First-principles data

one adsorbed Mo atom at a step along the close-packed direction of Mo(110) with an alternating Mo–Zn edge / transition-state theory on RPBE with r²SCAN+rVV10's prefactor (remark: the same calculation in r2SCAN+rVV10 missed its lab check on barriers; the adatom is metastable, as it's lower once it enters or rearranges the surface; the added element's arrangement is assumed) / ledge-diffusion hop rate per path along the step bottom at 25 °C 2.6 s⁻¹ / ledge-diffusion hop rate per path along the step bottom at 100 °C 630 s⁻¹ / ledge-diffusion hop rate per path along the step bottom at 250 °C 320000 s⁻¹ / ledge-diffusion hop rate per path along the step bottom at 400 °C 1e+07 s⁻¹
a single Pt adatom at a B step (with a triangular microfacet) of Cu(111) / transition-state theory on r²SCAN+rVV10 (remark: this method missed its lab check on barriers; the adatom is metastable, as it's lower once it enters or rearranges the surface) / ledge-diffusion hop rate per path along the step bottom at 25 °C 1000 s⁻¹ / ledge-diffusion hop rate per path along the step bottom at 100 °C 73000 s⁻¹ / ledge-diffusion hop rate per path along the step bottom at 250 °C 9.6e+06 s⁻¹ / ledge-diffusion hop rate per path along the step bottom at 400 °C 1.4e+08 s⁻¹
single Rh adatom at a close-packed step on the Ir(100) surface / transition-state theory on PBEsol with r²SCAN+rVV10's prefactor (remark: the same calculation in r2SCAN+rVV10 missed its lab check on barriers) / ledge-diffusion hop rate per path along the step bottom at 25 °C 0.00061 s⁻¹ / ledge-diffusion hop rate per path along the step bottom at 100 °C 0.98 s⁻¹ / ledge-diffusion hop rate per path along the step bottom at 250 °C 4500 s⁻¹ / ledge-diffusion hop rate per path along the step bottom at 400 °C 480000 s⁻¹
single Ru adatom at an In-decorated B step of Ru(0001) (triangular microfacet, In in every third edge site) / transition-state theory on RPBE with PBEsol's prefactor (remark: the same calculation in r2SCAN+rVV10 missed its lab check on barriers; the adatom is metastable, as it's lower once it enters or rearranges the surface; functionals disagree on its spin; the added element's arrangement is assumed) / ledge-diffusion hop rate per path along the step bottom at 25 °C 7e-06 s⁻¹ / ledge-diffusion hop rate per path along the step bottom at 100 °C 0.022 s⁻¹ / ledge-diffusion hop rate per path along the step bottom at 250 °C 220 s⁻¹ / ledge-diffusion hop rate per path along the step bottom at 400 °C 35000 s⁻¹
a single Rh adatom at a B step (with a triangular microfacet), with Ta in every second site of its edge, of Rh(111) / transition-state theory on r²SCAN+rVV10 with PBEsol's prefactor (remark: this method missed its lab check on barriers; the slab's magnetism may be an artefact; the added element's arrangement is assumed) / ledge-diffusion hop rate per path along the step bottom at 25 °C 0.039 s⁻¹ / ledge-diffusion hop rate per path along the step bottom at 100 °C 22 s⁻¹ / ledge-diffusion hop rate per path along the step bottom at 250 °C 30000 s⁻¹ / ledge-diffusion hop rate per path along the step bottom at 400 °C 1.6e+06 s⁻¹
adsorbed Ru monomer at a type-B step (triangular microfacet) on Pt(111) / transition-state theory on PBEsol (remark: the same calculation in r2SCAN+rVV10 missed its lab check on barriers) / ledge-diffusion hop rate per path along the step bottom at 25 °C 6.0 s⁻¹ / ledge-diffusion hop rate per path along the step bottom at 100 °C 1300 s⁻¹ / ledge-diffusion hop rate per path along the step bottom at 250 °C 550000 s⁻¹ / ledge-diffusion hop rate per path along the step bottom at 400 °C 1.6e+07 s⁻¹
a single Cu adatom at a close-packed step of W(110) / transition-state theory on PBEsol with r²SCAN+rVV10's prefactor (remark: the same calculation in r2SCAN+rVV10 missed its lab check on barriers) / ledge-diffusion hop rate per path along the step bottom at 25 °C 930000 s⁻¹ / ledge-diffusion hop rate per path along the step bottom at 100 °C 1.9e+07 s⁻¹ / ledge-diffusion hop rate per path along the step bottom at 250 °C 5.7e+08 s⁻¹ / ledge-diffusion hop rate per path along the step bottom at 400 °C 3.8e+09 s⁻¹
single Ir adatom at a close-packed step on the Ta(110) surface / transition-state theory on RPBE with PBEsol's prefactor (remark: the same calculation in r2SCAN+rVV10 missed its lab check on barriers) / ledge-diffusion hop rate per path along the step bottom at 25 °C 21 s⁻¹ / ledge-diffusion hop rate per path along the step bottom at 100 °C 3200 s⁻¹ / ledge-diffusion hop rate per path along the step bottom at 250 °C 980000 s⁻¹ / ledge-diffusion hop rate per path along the step bottom at 400 °C 2.4e+07 s⁻¹